formula & symmetry & system & functional & result \\
\hline
Zr4PtGa & I422 & - & r2SCAN meta-GGA & unit-cell parameter a 6.697 angstrom; unit cell dimension c 5.424 angstrom \\
PbSnSeTe & R-3m & - & r2SCAN meta-GGA & calculated maximum gap around the Fermi energy 0.349 eV; calculated HOMO-LUMO gap 0.349 eV \\
MgCd3O4 & Pmmm & - & DFT-LDA & average DOS within approximately ±0.4 eV of the Fermi level 0.130 states/eV per atom \\
TiVC & I41md & (110) surface, 6.4 Å film & DFT (PBEsol) & work function Φ 4.16 eV \\
YRhGa & Pnma & neutral Ga-on-Rh antisite, 24-atom cell & HSE12s & average DOS within approximately ±0.4 eV of the Fermi level 0.429 states/eV per atom \\
BaSeS & Cmcm & sheet, 2 layers & HSE06+D3 & calculated energy gap 2.08 eV \\
niobium vanadium oxide (NbVO₅) & No. 31 & hafnium dopant on a niobium site, 12.5% Hf-doped & HSE06 hybrid DFT & calculated maximum gap around the Fermi energy 3.088 eV; calculated HOMO-LUMO gap 0.000 eV \\
intermetallic Ta₅Mo₄Co(110) slab & No. 123 & 6.8 Å thick layer & HSE06 hybrid DFT & work function Φ 4.81 eV \\